First-principles data

Li2SnPbBr6 in Pm; GAM (remark: doubtful: it includes the strain energy of another functional's geometry); energy of mixing from LiSnBr3 and LiPbBr3 in the P21/m structure: 0.054 meV/atom